crystal, symmetry, system, method, remark, result, measured
Sb2TeSe2, "R-3m, no. 166", -, "strained cells' levels (r2SCAN, without spin-orbit coupling)", -, electrons' deformation potential 3.7 eV, -
CuAu-I ordered InGaAs2, P-4m2, -, r2SCAN+rVV10, -, shear modulus 36 GPa; Young's modulus 91 GPa, -
cubic barium titanate, -, -, r²SCAN, -, bulk modulus 181 GPa, bulk modulus = 200 GPa (cubic perovskite)
Ba3Lu4O9, "R3, no. 146", -, "HSE06, on the structure from r2SCAN", -, electronic permittivity in HSE06 3.76, -
ScHf3N, "Pmn21, no. 31", -, r²SCAN, -, magnetic moment 0.00 μB/atom, -
Y2Zr2N3, "C2/m, no. 12", -, "Meep, on r2SCAN", -, contrast of the mask's dense lines 99.5 %; mask's difference in best focus between two pitches 7.0 nm, -
Sr3Sn2O7, Cmc21, temperature: 300, Boltzmann equation in the hybrid HSE06, -, "mean lattice thermal conductivity at 300 K by the Boltzmann equation in HSE06 2.67 W/(m K); lattice thermal conductivity in its worst direction at 300 K by the Boltzmann equation in HSE06 2.31 W/(m K); ratio of the best direction's lattice thermal conductivity to the worst's at 300 K by the Boltzmann equation in HSE06 1.28; mean width of the phonons, as a share of their frequency, at 300 K by the Boltzmann equation in HSE06 3.68 %; share of the lattice thermal conductivity that is tunnelling between modes at 300 K by the Boltzmann equation in HSE06 21.22 %", -
BiSbSe3, "Pnma, no. 62", -, AMSET (on r2SCAN's bands), -, mobility of electrons in the photodiode 43.9 cm²/(V s); mobility of holes in the photodiode 8.0 cm²/(V s), -
HfZrP, "Pnma, no. 62", -, r²SCAN, -, bulk modulus 136 GPa, -
NaAgGa6, "P4/mmm, no. 123", (111) face, r²SCAN, -, work function 3.93 eV, -
Ba3CrS5, "P63/mcm, no. 193", -, r²SCAN, -, volume 25.0 Å³/atom, -
epsilon-bismuth oxide, "Pccn, no. 56", -, HSE, -, birefringence at 248 nm on HSE06's bands 0.237; refractive index at 248 nm on HSE06's bands 2.77, -
strontium orthostannate, "P42/ncm, no. 138", -, Boltzmann equation in r2SCAN, -, "share of the lattice thermal conductivity that is tunnelling between modes at 300 K by the Boltzmann equation in r2SCAN 23.53 %; ratio of the best direction's lattice thermal conductivity to the worst's at 300 K by the Boltzmann equation in r2SCAN 1.63; lattice thermal conductivity in r2SCAN at 300 K in the worst direction 1.68 W/(m K); mean width of the phonons, as a share of their frequency, at 300 K by the Boltzmann equation in r2SCAN 4.36 %; mean lattice thermal conductivity at 300 K by the Boltzmann equation in r2SCAN 2.39 W/(m K)", -
HfGe, "Pnma, no. 62", (210) face, r²SCAN, -, surface energy 1.16 J/m2, -
La5CoIn2, Pbam, -, r²SCAN, -, bulk modulus 40 GPa, -
Be2(BO3)F, R-3c, -, r²SCAN, -, formation energy -3.01 eV/atom, -
In4SbS8, "F-43m, no. 216", -, r²SCAN, -, formation energy -0.54 eV/atom, -
Sr3CrO6, "Cmc21, no. 36", -, r²SCAN, -, formation energy -2.64 eV/atom, -
orthorhombic dicalcium silicide, -, -, "HSE06, without spin-orbit coupling", -, calculated band gap in the photodiode 0.68 eV, -
Sc5AsSe4, "Immm, no. 71", -, r²SCAN, -, volume 20.4 Å³/atom, -
Pr2Pd4P3, "I-4m2, no. 119", -, r²SCAN, 4f levels left out, calculated band gap 0.00 eV, -
La2Bi4O9, "C2, no. 5", -, HSE, -, calculated least direct gap 2.79 eV; density 8.25 g/cm³; energy above competing phases 75 meV/atom, -
yttrium tetraboride, "P4/mbm, no. 127", -, r²SCAN, -, shear modulus 149 GPa; Young's modulus 352 GPa, Young's modulus = 350 GPa
CdGa4As4S, "Cm, no. 8", -, r2SCAN+rVV10, -, formation energy -0.49 eV/atom, -
V3(P2O7)2, "P21/c, no. 14", -, r2SCAN+U, -, bulk modulus 72 GPa, -
Ca4Cu3Ga, "Pmm2, no. 25", -, "r2SCAN+rVV10, from the Fermi surface", -, mean plasma frequency 3.81 eV, -
ThPt2, I4/mmm, -, "r2SCAN, with independent particles", -, film's extinction coefficient k at 365 nm 3.35; film's refractive index n at 365 nm 2.97, -
YMg3Ga2, P6/mmm, -, r²SCAN, -, bulk modulus 55 GPa, -
Ba2Sn2Bi, "Immm, no. 71", -, r2SCAN+rVV10, -, width of the hyperbolic range of photon energy 0.06 eV; chroma C* 6; lightness L* 77; redness a* -1; yellowness b* 6; least plasma energy over polarisations 1.44 eV, -
MgAl2O4 spinel, Fd-3m, -, "a photodiode's simulation (drift-diffusion, with HSE06's gap and AMSET on r2SCAN's bands)", "for evenly absorbed light, since the calculation absorbs none", photodiode bandwidth 1.80 GHz; saturation current density 393.1 A/cm², -
Na2MgGeO4, "Pc, no. 7", -, DD-r2SCANH with spin-orbit coupling, -, excess of the least direct gap over the band gap by DD-r2SCANH 0.10 eV, -
In2F3, "C2/m, no. 12", -, Boltzmann equation in r2SCAN, -, "mean width of the phonons, as a share of their frequency, at 300 K by the Boltzmann equation in r2SCAN 11.03 %", -